First-principles data

Ga interstitial near the amorphous HfO<sub>2</sub>/amorphous In<sub>3</sub>GaZn<sub>2</sub>O<sub>8</sub> interface, 0.0 Å into the amorphous In3GaZn2O8 from interface 2, bonded to 4 O at charge +3, bonded to 1 Ga + 3 O at charge +1 by TASK (remark: one site in one model; one charge is only metastable; the glass itself may hold the carrier; includes a wider rearrangement of the stack; not converged with the cell's size; the same calculation in HSE06 missed its lab check) => transition level above valence band of amorphous In3GaZn2O8 (+3/+1) 2.55 eV
C on O's site with added H near the interface of amorphous Al2O3 on amorphous In3GaZn2O8, 2.3 Å into the amorphous In3GaZn2O8 from interface 1 by HISS (remark: one site in one model; a metastable level in HSE06; includes a wider rearrangement of the stack; its depth differs with its charge; the same calculation in HSE06 missed its lab check) => transition level above valence band of amorphous In3GaZn2O8 (+4/+3) 1.68 eV, transition level above valence band of amorphous In3GaZn2O8 (+2/+1) 1.97 eV